formula	case	method	remark	result
interstitial H in amorphous In-Ga-Sn-Zn oxide (In:Ga:Sn:Zn = 2:1:1:2)	mean over sites	HSE06 (relaxed in HSE06)	a learned potential made the glass; not checked against measurements	lowest single-hop barrier for proton transfer to another O, charge +1 0.76 eV
interstitial F in amorphous In-Ga-O with an In/Ga atomic ratio of 3/1	site-averaged	HISS	a learned potential made the glass; not checked against measurements; a lower hop is often missed; one hop doesn't show how mobile it is	lowest single-hop migration barrier of F, charge -1 0.99 eV
an O vacancy in amorphous In-Ti oxide (In:Ti = 5:1)	mean over sites	HISS	a learned potential made the glass; not checked against measurements	lowest single-hop vacancy migration barrier, charge +2 0.58 eV
interstitial H in amorphous In-Sn-O with an In/Sn atomic ratio of 1/1	site-averaged	HISS	a learned potential made the glass; not checked against measurements	lowest single-hop barrier for proton transfer to another O, charge +1 0.86 eV
molecular N2 interstitial defect in amorphous InZnO (In/Zn = 1/2)	mean over sites beside voids	r²SCAN	a learned potential made the glass; not checked against measurements; a lower hop is often missed; one hop doesn't show how mobile it is	barrier height of the easiest single hop of N2 to a new site, charge state 0 1.66 eV
Cl interstitial in 5:1:3 (In:Ga:Zn) amorphous In-Ga-Zn oxide	site-averaged	DD-PBE0	a learned potential made the glass; not checked against measurements; a lower hop is often missed; one hop doesn't show how mobile it is	lowest single-hop migration barrier of Cl, charge -1 1.63 eV
interstitial O in amorphous In-Zn oxide (In:Zn = 1:3)	mean over sites	DD-PBE0	a learned potential made the glass; not checked against measurements; it may sooner change its charge at most sites; a lower hop is often missed	lowest single-hop barrier (charge 0, the O-O bond passes to another pair of O) 1.49 eV
interstitial Cl in amorphous Ga-Zn-O with an Ga/Zn atomic ratio of 1/2	site-averaged	HISS	a learned potential made the glass; not checked against measurements; a lower hop is often missed; one hop doesn't show how mobile it is	lowest single-hop migration barrier of Cl, charge -1 0.90 eV
Cl interstitial in 1:3:6 (In:Ga:Zn) amorphous In-Ga-Zn oxide	site-averaged	HSE06 (relaxed in HSE06)	a learned potential made the glass; not checked against measurements; a lower hop is often missed; one hop doesn't show how mobile it is	lowest single-hop migration barrier of Cl, charge -1 1.36 eV
interstitial F in amorphous In-Zn-O with an In/Zn atomic ratio of 2/1	site-averaged	HSE06	a learned potential made the glass; not checked against measurements; a lower hop is often missed; one hop doesn't show how mobile it is	lowest single-hop migration barrier of F, charge -1 0.99 eV
interstitial H in amorphous In-Y-O with an In/Y atomic ratio of 5/1	site-averaged	HSE06	a learned potential made the glass; not checked against measurements; only 4 of 12 sites gave a value; a larger cell would probably lower r2SCAN's barrier at some sites	ΔE‡ of the lowest-barrier hop from H on metal to hydroxyl, defect charge -1 1.05 eV
Cl occupying the oxygen site in amorphous 1:1:4 In-Ga-Zn oxide	site-averaged	HISS	a learned potential made the glass; not checked against measurements; a lower hop is often missed; one hop doesn't show how mobile it is	lowest single-hop migration barrier of Cl, charge +1 1.35 eV
F-for-O substitution in amorphous In-Ga oxide with 2 In to every 1 Ga	mean over 3 sites with 1 In + 1 Ga around the defect's anion	HSE06	a learned potential made the glass; not checked against measurements; a lower hop is often missed; one hop doesn't show how mobile it is; the sites that gave a value needn't be typical	lowest single-hop migration barrier of F, charge +1 0.94 eV
Cl-for-O substitution in amorphous In-Ga oxide with 1 In to every 1 Ga	site-averaged	HISS	a learned potential made the glass; not checked against measurements; a lower hop is often missed; one hop doesn't show how mobile it is	lowest single-hop migration barrier of Cl, charge +1 2.03 eV
missing oxygen atom in amorphous In-Zn oxide with an In-to-Zn atomic ratio of 5:1	first shell of O site = 4 In, mean, n = 7 sites	HSE06	a learned potential made the glass; not checked against measurements	lowest single-hop vacancy migration barrier, charge +2 0.58 eV
oxygen vacancy in amorphous In–Ga–Sn–O (In:Ga:Sn = 4:1:1)	O environment 3In + 1Sn, 4-site mean	HSE06	a learned potential made the glass; not checked against measurements	lowest single-hop vacancy migration barrier, charge +2 0.53 eV